[DFT (PBE)] zinc blende tin carbide: shear modulus (Hill average) = 80.66 GPa, Young's modulus (Hill average) = 195.2 GPa, elastic constant C11 = 183.6 GPa, elastic constant C12 = 76.59 GPa, elastic constant C44 = 106.2 GPa
[CHGNet 0.3.0 (machine-learned potential)] NbW2O8 (Cmmm, no. 65): shear modulus (Hill average) = 97.64 GPa, Young's modulus (Hill average) = 258.1 GPa, Poisson's ratio (Hill average) = 0.322, longitudinal speed of sound in a polycrystal = 7.151 km/s, transverse speed of sound in a polycrystal = 3.667 km/s, elastic Debye temperature = 530.7 K
[PET-OMat-S (machine-learned potential)] SnSi4C5 (R3m, no. 160): shear modulus (Hill average) = 150.7 GPa, Young's modulus (Hill average) = 352.6 GPa, elastic constant C11 = 382.2 GPa, elastic constant C12 = 80.86 GPa, elastic constant C13 = 53.28 GPa, elastic constant C33 = 467.3 GPa
[PET-MAD-S 1.6 (machine-learned potential)] ZnGeTe2 (R-3m, no. 166): shear modulus (Hill average) = 31.27 GPa, Young's modulus (Hill average) = 78.31 GPa, elastic constant C11 = 94.55 GPa, elastic constant C12 = 32.74 GPa, elastic constant C13 = 31.66 GPa, elastic constant C33 = 92.54 GPa
[PET-MAD-S 1.6+D3(BJ) (machine-learned potential)] InGaAlAs3 (P3m1, no. 156): shear modulus (Hill average) = 34.56 GPa, Young's modulus (Hill average) = 87.83 GPa, elastic constant C11 = 114.7 GPa, elastic constant C12 = 40.47 GPa, elastic constant C13 = 33.16 GPa, elastic constant C33 = 132.0 GPa
[SevenNet-l3i5 (machine-learned potential)] KB3C5 (Amm2, no. 38): shear modulus (Hill average) = 33.69 GPa, Young's modulus (Hill average) = 89.42 GPa
[MACE-MPA-0 (machine-learned potential)] titanium orthosilicate (P2, no. 3): shear modulus (Hill average) = 20.18 GPa, Young's modulus (Hill average) = 45.31 GPa, Poisson's ratio (Hill average) = 0.123, longitudinal speed of sound in a polycrystal = 4.422 km/s, transverse speed of sound in a polycrystal = 2.899 km/s, elastic Debye temperature = 374.2 K
[PET-OMat-S (machine-learned potential)] YGa2Al3N6 (P3m1, no. 156) (remark: doubtful: the cell is unstable against strain in DFT): shear modulus (Hill average) = 38.91 GPa, Young's modulus (Hill average) = 107.8 GPa, elastic constant C11 = 289.5 GPa, elastic constant C12 = 93.25 GPa, elastic constant C13 = 82.14 GPa, elastic constant C33 = 321.6 GPa
[GFN1-xTB (tight binding)] AgCuCl2 (R-3m, no. 166): shear modulus (Hill average) = 16.30 GPa, Young's modulus (Hill average) = 45.57 GPa, elastic constant C11 = 91.07 GPa, elastic constant C12 = 55.37 GPa, elastic constant C13 = 72.06 GPa
[SevenNet-l3i5 (machine-learned potential)] Ba3HfSn2O9 (P4/mmm, no. 123): shear modulus (Hill average) = 93.15 GPa, Young's modulus (Hill average) = 230.3 GPa, Poisson's ratio (Hill average) = 0.236, longitudinal speed of sound in a polycrystal = 6.079 km/s, transverse speed of sound in a polycrystal = 3.572 km/s, elastic Debye temperature = 480.8 K
[MACE-MPA-0 (machine-learned potential)] NbIrAl2 (I-4m2, no. 119): shear modulus (Hill average) = 54.43 GPa, Young's modulus (Hill average) = 148.4 GPa, elastic constant C11 = 218.3 GPa, elastic constant C12 = 162.6 GPa, elastic constant C13 = 155.4 GPa, elastic constant C33 = 249.4 GPa
[SevenNet-l3i5 (machine-learned potential)] RbLaHf2S6 (P4/mmm): shear modulus (Hill average) = 34.87 GPa, Young's modulus (Hill average) = 91.26 GPa, elastic constant C11 = 152.7 GPa, elastic constant C12 = 34.34 GPa, elastic constant C13 = 43.87 GPa, elastic constant C33 = 167.4 GPa
[GFN1-xTB (tight binding)] copper: shear modulus (Hill average) = 21.34 GPa, Young's modulus (Hill average) = 58.27 GPa, elastic constant C11 = 89.45 GPa, elastic constant C12 = 63.40 GPa, elastic constant C44 = 29.70 GPa; vs observed: shear modulus 45 GPa (fcc), Young's modulus 120 GPa (293 K, soft), C11 168.3 GPa (single crystal, 298 K), C12 121.4 GPa (cubic, single crystal, 298 K), C44 75.4 GPa (single crystal, 298 K, adiabatic)
[Stillinger-Weber (force field)] Cd4Zn2S3Se3 (P3m1, no. 156): shear modulus (Hill average) = 36.73 GPa, Young's modulus (Hill average) = 92.72 GPa, elastic constant C11 = 116.5 GPa, elastic constant C12 = 42.20 GPa, elastic constant C13 = 36.63 GPa, elastic constant C33 = 121.0 GPa
[PET-OMat-S (machine-learned potential)] Ta3Ti2C5 (C2/m, no. 12): shear modulus (Hill average) = 183.1 GPa, Young's modulus (Hill average) = 452.9 GPa, Poisson's ratio (Hill average) = 0.237, longitudinal speed of sound in a polycrystal = 7.046 km/s, transverse speed of sound in a polycrystal = 4.139 km/s, elastic Debye temperature = 616.9 K
[MACE-MPA-0 (machine-learned potential)] Ta3Nb3C2B4 (P-3m1): shear modulus (Hill average) = 188.5 GPa, Young's modulus (Hill average) = 469.8 GPa, elastic constant C11 = 541.2 GPa, elastic constant C12 = 174.0 GPa, elastic constant C13 = 205.8 GPa, elastic constant C33 = 525.3 GPa